First-principles data

compound & case & theory & remark & shortest O–Co bond length between adsorbate and surface [angstrom] & maximum Co-C bond length within the adsorbate [angstrom] & maximum C-O bond length within the adsorbate [angstrom] & Co–N bond distance in the adsorbate [angstrom] & N–O bond distance in the adsorbate [angstrom] \\
\hline
Co(CO)$_{3}$(NO)_ad on the CoSi(100) facet terminated by both Co and Si and already bearing H adatoms at an areal density of 12.8 nm⁻² & slab cell with a surface area of 1.17 nm² & rev-vdW-DF2 & the layer rearranges into a higher form than its reference, and a lower one may exist; an adsorbed state may be short-lived; it may split as it lands & 2.10 & 2.06 & 1.18 & 1.98 & 1.50 \\